| Crystal | Symmetry | Case | Method | Remark | Result |
|---|---|---|---|---|---|
| BaAl2Si2 | Pnma | -2.25% biaxial strain in the (001) plane | LDA | - | electronic DOS in a window of about ±0.4 eV centered on the Fermi energy 0.158 states/eV per atom |
| Ti3NbO8 | P2/m | -1.5% biaxial strain in the (100) plane | r2SCAN+SOC | doubtful | electronic DOS in a window of about ±0.4 eV centered on the Fermi energy 0.298 states/eV per atom |
| WMoAsP | Pmm2 | uniaxial [010] strain of +3% | GGA-PBE | - | electronic DOS in a window of about ±0.4 eV centered on the Fermi energy 0.505 states/eV per atom; energy difference ΔE with respect to the unstrained lattice 11.43 meV/atom; uniaxial stress (+ tensile, − compressive) 7.898 GPa |
| Ta2WCo9 | P-3m1 | - | RPBE | - | electronic DOS in a window of about ±0.4 eV centered on the Fermi energy 0.946 states/eV per atom |
| HoPtBi | P42/mmc | - | WC | doubtful: the average over energy may be far from the value at the Fermi level itself, and can even change the other way | electronic DOS in a window of about ±0.4 eV centered on the Fermi energy 3.596 states/eV per atom |
| Ta$_{2}$Al$_{3}$C$_{4}$ | P6$_{3}$/mmc | ε$_{biax}$ = -1% in the (11-20) plane | GGA-PBEsol | - | electronic DOS in a window of about ±0.4 eV centered on the Fermi energy 0.138 states/eV per atom; energy difference ΔE with respect to the unstrained lattice 3.060 meV/atom; avg. in-plane stress (+ = tension) -4.276 GPa |
| Cu$_{6}$SeS$_{5}$ | P3m1 | +4.5% shear deformation between [0001] and [1-100] | GGA-PBEsol | - | electronic DOS in a window of about ±0.4 eV centered on the Fermi energy 0.317 states/eV per atom; energy difference ΔE with respect to the unstrained lattice 0.088 meV/atom; shear stress component 0.520 GPa |
| Zr$_{2}$Ti$_{2}$Pt$_{3}$Si$_{5}$ | C2 | - | GGA-PBE | - | electronic DOS in a window of about ±0.4 eV centered on the Fermi energy 0.622 states/eV per atom |
| NbSnS4 | P2/m | - | GGA-PBE | - | electronic DOS in a window of about ±0.4 eV centered on the Fermi energy 0.351 states/eV per atom |
| Si2CGe | Cm | +2.4% uniaxial strain along [100], other dimensions held | PBE+D3(BJ) | - | electronic DOS in a window of about ±0.4 eV centered on the Fermi energy 0.174 states/eV per atom |
| Mo3ReS8 | P-6m2 | - | r²SCAN | - | electronic DOS in a window of about ±0.4 eV centered on the Fermi energy 0.258 states/eV per atom |
| W2MoCrC4 | Pmm2 | Pmm2 order with 67% unlike pairs | r²SCAN | - | electronic DOS in a window of about ±0.4 eV centered on the Fermi energy 0.224 states/eV per atom; total energy with respect to the Pmm2 configuration with 44% unlike-atom pairs -7.376 meV/atom |
| NbSTe | P-6m2 | 30% unlike-species pairs, P-6m2 ordering | rev-vdW-DF2 | doubtful | electronic DOS in a window of about ±0.4 eV centered on the Fermi energy 0.837 states/eV per atom |
| TaMoSe$_{3}$Te | P3m1 | - | LDA | - | electronic DOS in a window of about ±0.4 eV centered on the Fermi energy 0.416 states/eV per atom; maximum spin magnetic moment on a single atom 0.000 μ_B |
| Ta$_{3}$VS$_{10}$ | Pm | at p = 5 GPa | GGA-PBE | - | electronic DOS in a window of about ±0.4 eV centered on the Fermi energy 0.327 states/eV per atom |
| Ga$_{3}$As$_{2}$Sb | P2/m | at the lattice parameters of In$_{3}$As$_{2}$Sb | rev-vdW-DF2 | - | electronic DOS in a window of about ±0.4 eV centered on the Fermi energy 0.488 states/eV per atom |